Simulation summary

- Ti6Bi2N (P-3m1), (0001) surface, 9.6 Å film: DFT-r2SCAN average DOS within approximately ±0.2 eV of the Fermi level 1.162 states/eV per atom
- Ca8Mg2In (Imm2), (100) surface, 8.2 Å film: DFT-r2SCAN average DOS within approximately ±0.2 eV of the Fermi level 0.950 states/eV per atom